When tetragonal C4Hf3N4TaZr4 (I4/mmm) is calculated with r2SCAN meta-GGA, the net magnetic moment is 0.00 μB/atom.
When Sr4PtO6 (Cmce) is calculated with HSE06 hybrid DFT, the theoretical band gap is 4.02 eV.
We ran r2SCAN+U on orthorhombic NiV2O6 (nickel(II) metavanadate) (Pbam) and found that its formation energy is -2.09 eV/atom.
When the (10-10) surface of Sr2Y3Pd9P7 (P-6) is calculated with r2SCAN+rVV10, the surface energy is 1.38 J/m2.